DFT results

formula & case & method & remark & result \\
\hline
nickel adatom on free-standing single-layer 1T-PtS₂ & - & HSE06 & the same atoms are lower as another defect; the spin is unsure; may be a broken-symmetry spin state; such sites, shapes and spins missed their lab check & net spin moment (charge 0) 0.0 μB \\
As dangling bond (backed by one Al, one Ga and one In) with added Cl near the interface of Al2O3 on As-terminated In0.5Ga0.5As(001) & 0.8 Å into the In0.5Ga0.5As from interface 2, the lower As-terminated (001) face of In0.5Ga0.5As against Al2O3 & HSE06 & one site in one model; the passivant doesn't stay bonded at the defect; the defect moves or rebonds away from this site & net spin moment (charge state -1) 1 μB; length of the Cl atom's shortest bond, to Al (charge state -1) 2.351 Å; intrinsic atomic orbital (IAO) charge of the Cl atom (charge state -1) -0.27 e; largest Hirshfeld spin of one atom, on As (charge state -1) 0.67 μB \\
oxygen vacancy (V_O) close to the interface between amorphous ZrO₂ and amorphous Al₂O₃ & 0.6 Å into the amorphous ZrO2 from interface 2, at a site bonded to 1 Al + 3 Zr & HSE06 & one site in one model & net spin moment (charge state +2) 0.00 μB; shortest distance across the vacancy, Al-Zr (charge state +2) 3.43 Å \\
Ga on Al's site near the interface of amorphous Al2O3 on amorphous InGaZn4O7 & 5.2 Å into the amorphous Al2O3 from interface 1, at a site bonded to 4 O & HSE06 & one site in one model & net spin moment (charge state 0) 0.00 μB; length of the Ga atom's shortest bond, to O (charge state 0) 1.84 Å; intrinsic atomic orbital (IAO) charge of the Ga atom (charge state 0) 1.18 e \\
an O vacancy with added 2 H near the interface of amorphous SiO2 on amorphous InGaZnO4 & 2.2 Å into the amorphous InGaZnO4 from interface 1 & HSE06 & one site in one model; the passivant doesn't stay bonded at the defect & net spin moment (charge state +4) 0.00 μB \\
Si-for-Mo substitution in a freestanding monolayer of MoSi₂N₄ & - & HSE06 & such sites, shapes and spins missed their lab check & net spin moment (charge -1) 1 μB; net spin moment (charge -2) 0.0 μB \\
O vacancy–N complex near the amorphous Al₂O₃/bixbyite In₂O₃(001) interface & 2.4 Å into the bixbyite In2O3 from interface 1 & HSE06 & one site in one model & net spin moment (charge state -1) 0.00 μB; length of the N atom's shortest bond, to In (charge state -1) 2.07 Å; intrinsic atomic orbital (IAO) charge of the N atom (charge state -1) -0.97 e \\
interstitial O near the interface of amorphous HfO2 on amorphous InGaZn4O7 & 1.2 Å into the amorphous HfO2 from interface 1, bonded to 2 O at charge +2, bonded to 2 Hf + 1 Zn at charge -2 & HSE06 & one site in one model & net spin moment (charge state +1) 1 μB; length of the O atom's shortest bond, to O (charge state +1) 1.432 Å; intrinsic atomic orbital (IAO) charge of the O atom (charge state +1) -0.49 e; largest Hirshfeld spin of one atom, on O (charge state +1) 0.61 μB \\
V_O–N complex near the a-HfO₂/a-In₃GaZn₂O₈ interface & 0.1 Å into the amorphous HfO2 from interface 1 & HSE06 & one site in one model & net spin moment (charge state -1) 0.00 μB; length of the N atom's shortest bond, to Zn (charge state -1) 1.905 Å; intrinsic atomic orbital (IAO) charge of the N atom (charge state -1) -1.23 e \\
an O vacancy near the interface of SiO2 on Si0.75Ge0.25(110) strained to Si & 2.6 Å into the amorphous SiO2 from interface 2, at a site bonded to 2 Si & HSE06 & one site in one model & net spin moment (charge state 0) 0.00 μB; shortest distance across the vacancy, Si-Si (charge state 0) 2.31 Å \\
Ta_Zr in free-standing monolayer 1T-ZrSe₂ & - & HSE06 & such sites, shapes and spins missed their lab check & net spin moment (charge -1) 2 μB; distance from the Ta atom to its nearest neighbour, Se (charge -1) 2.63 Å; Bader charge of the Ta atom (charge -1) 1.78 e; net spin moment (charge -2) 3 μB; distance from the Ta atom to its nearest neighbour, Se (charge -2) 2.65 Å; Bader charge of the Ta atom (charge -2) 1.71 e \\
O vacancy near the interface of the (001) face of monoclinic HfO₂ on amorphous SiO₂ & 3.4 Å into the amorphous SiO2 from interface 1, at a site bonded to 2 Si & HSE06 & one site in one model & net spin moment (charge state -1) 1 μB; shortest distance across the vacancy, Si-Si (charge state -1) 3.11 Å; largest Hirshfeld spin of one atom, on Si (charge state -1) 0.35 μB \\